Calculated properties

Q: What does HSE give for a (1 1 0)-oriented surface of Sc₄CoNi₃ in P4/mmm, No. 123 (11.0 Å thick film)?
A: The net magnetic moment is 0.15 μB per atom.

Task: estimate the AM05 result for TiNb₂Mn₃ in P4/mmm, No. 123 (remark: doubtful: it includes the strain energy of another functional's geometry).
Answer: formation energy -0.20 eV per atom

Task: estimate the DD-r2SCANH result for MgCdZn₂O₄ in Cmmm, No. 65.
Answer: calculated widest gap near the Fermi level 3.483 eV and calculated gap between filled and empty levels 3.483 eV

Task: estimate the HISS result for the (001) surface of SrIr4Ga2Ge4 in I-42m (8.9 Å film).
Answer: work function 4.86 eV

Q: What does r2SCAN+rVV10 give for Ga₈N₃P₃Sb₂ in Cm, No. 8?
A: The density of states within about 0.4 eV of the Fermi level is 0.087 states/eV per atom.

Q: What does HISS give for the (11-20) surface of HfZr2TiN4 in P-6m2 (6.2 Å film) (remark: doubtful: it includes the strain energy of another functional's geometry)?
A: The surface energy is 2.43 J/m².

Task: estimate the r2SCAN+D3(BJ) result for the (010) surface of BeCd2SeTe2 in Imm2 (8.5 Å film).
Answer: electron affinity 3.60 eV

Q: What does HSE give for a (0 0 1)-oriented surface of BaPtGa in P2₁3, No. 198 (13.6 Å thick film)?
A: The density of states within about 0.2 eV of the Fermi level is 0.473 states/eV per atom.

Q: What does HSE06+D3(BJ) give for ordered Al₂Se₀.₅S₂.₅ in Cm, No. 8?
A: The bulk modulus is 51 GPa.

Task: estimate the r²SCAN result for a (1 0 1)-oriented surface of InGa₂Te₄ in I-42m, No. 121 (10.9 Å thick film).
Answer: ionization potential 5.01 eV

Task: estimate the HSE result for W substituting for V in Ti3VC2P2 in P3m1 (1 in 4).
Answer: density of states within about 0.4 eV of the Fermi level 0.272 states/eV per atom

Q: What does r2SCAN+D3(BJ) give for SrBi2S4 in R-3m?
A: The lattice constant a is 4.088 Å and the lattice constant c is 38.40 Å.